Simulation summary

crystal; space group; functional; remark; result
CdAl4As4S; No. 8; HSE; -; optical transition energy (median) 5.372 eV
TlLaIn2Cl6; R3; r²SCAN; doubtful: it relaxed to a cell whose proportions differ from the given one's by over 8%; optical transition energy (median) 6.655 eV
YScNb2O8; I-4; GGA-PBEsol; -; "optical transition energy (median) 7.437 eV; E_mix (ref. YNbO4 and ScNbO4, both I41/a) 12.37 meV/atom"
MgSn2O3; No. 12; r²SCAN; -; optical transition energy (median) 5.123 eV